Calculated properties

Within r2SCAN, CuAlSeS (space group Cc) is found to have a hole mass (harmonic mean over directions) of 0.604 m_e, a highest zone-centre vibration of the computed cell of 430.0 cm⁻¹ and an energy of mixing from CuAlSe2 and CuAlS2 in the I-42d structure of 5.233 meV/atom.
Within r2SCAN, AuLiO4Sr2 (space group P4/mmm) (remark: doubtful: two programs disagree under PBEsol) is found to have a hole mass (harmonic mean over directions) of 1.340 m_e.
Within PBEsol, LiNa2SSe3Ta (space group Cm) (remark: doubtful) is found to have a hole mass (harmonic mean over directions) of 3.153 m_e.
AlP3SiSr (space group P2_1) was studied in vdW-DF2 (remark: doubtful), where its hole mass (harmonic mean over directions) equals 0.706 m_e.
calcium magnesium silicide (space group F-43m) was studied in TASK, where its hole mass (harmonic mean over directions) equals 1.022 m_e.
Within PBEsol, B2MgSe4 (space group I4/m) is found to have a hole mass (harmonic mean over directions) of 0.494 m_e, a shear modulus (Hill average) of 22.16 GPa, a Young's modulus (Hill average) of 54.82 GPa, an elastic constant C11 of 54.42 GPa, an elastic constant C12 of 20.28 GPa and an elastic constant C13 of 9.84 GPa.
AuLa5S8 (space group I-4) was studied in PBEsol, where its hole mass (harmonic mean over directions) equals 0.962 m_e.
Within r²SCAN+rVV10, C4Sn2TiZr (space group P3m1) is found to have a hole mass (harmonic mean over directions) of 0.487 m_e.
Within r2SCAN, Hf2S4Se2Sn (space group Cm) is found to have a hole mass (harmonic mean over directions) of 0.967 m_e.
NP5Rb2 (space group Fmmm) was studied in LDA, where its hole mass (harmonic mean over directions) equals 0.280 m_e.
MgO8P2Si (space group C2/m) was studied in r2SCAN, where its hole mass (harmonic mean over directions) equals 1.733 m_e.
ordered In0.2Al0.8P (space group I-4) was studied in PBEsol, where its hole mass (harmonic mean over directions) equals 0.319 m_e, its shear modulus (Hill average) equals 42.86 GPa, its Young's modulus (Hill average) equals 109.6 GPa, its elastic constant C11 equals 130.7 GPa and its elastic constant C12 equals 53.60 GPa.
Within TASK, MgPb2HgTe4 (space group Pm) is found to have a hole mass (harmonic mean over directions) of 0.301 m_e.
BaLi2Sb2Sr (space group P-3m1) was studied in PBEsol, where its hole mass (harmonic mean over directions) equals 0.169 m_e, its shear modulus (Hill average) equals 26.41 GPa, its Young's modulus (Hill average) equals 62.98 GPa, its elastic constant C11 equals 78.23 GPa and its elastic constant C12 equals 13.63 GPa.
As3CsMg4 (space group P4/mmm) was studied in TPSS, where its hole mass (harmonic mean over directions) equals 0.987 m_e.
AgCl6IrK2 (space group P-3m1) was studied in r2SCAN, where its hole mass (harmonic mean over directions) equals 1.926 m_e.
Within r2SCAN, Al2GaH3K3Sb3 (space group Cm) (remark: doubtful) is found to have a hole mass (harmonic mean over directions) of 0.253 m_e.
BiCaMgPSr (space group Cmc2_1) was studied in HSE06, where its hole mass (harmonic mean over directions) equals 0.326 m_e, its shear modulus (Hill average) equals 25.26 GPa, its Young's modulus (Hill average) equals 62.42 GPa, its highest zone-centre vibration of the computed cell equals 296.7 cm⁻¹, its Poisson's ratio (Hill average) equals 0.235 and its longitudinal speed of sound in a polycrystal equals 4.058 km/s.
CdN2Zr (space group R-3m) was studied in r²SCAN+SOC (remark: doubtful), where its hole mass (harmonic mean over directions) equals 0.616 m_e.
CdMgO3Zn (space group P6_3mc) was studied in PBEsol, where its hole mass (harmonic mean over directions) equals 0.721 m_e, its shear modulus (Hill average) equals 32.38 GPa, its Young's modulus (Hill average) equals 88.97 GPa, its elastic constant C11 equals 156.5 GPa and its elastic constant C12 equals 92.62 GPa.
AuP3Si2Sr (space group P2_1/m) was studied in PBEsol, where its hole mass (harmonic mean over directions) equals 0.386 m_e, its shear modulus (Hill average) equals 20.48 GPa, its Young's modulus (Hill average) equals 53.26 GPa, its highest zone-centre vibration of the computed cell equals 502.1 cm⁻¹, its Poisson's ratio (Hill average) equals 0.300 and its longitudinal speed of sound in a polycrystal equals 3.862 km/s.
PdGa2F6 (space group Fm-3m) was studied in LDA, where its hole mass (harmonic mean over directions) equals 1.706 m_e, its shear modulus (Hill average) equals 7.00 GPa, its Young's modulus (Hill average) equals 19.79 GPa, its elastic constant C11 equals 51.01 GPa and its elastic constant C12 equals 31.58 GPa.
Within rVV10, BiGaTe3 (space group Cmc21) is found to have a hole mass (harmonic mean over directions) of 0.642 m_e.
Within v2-sregTM, Li2NNa (space group I-4m2) (remark: doubtful: the gap is so narrow that the bands may be inverted) is found to have a hole mass (harmonic mean over directions) of 1.848 m_e.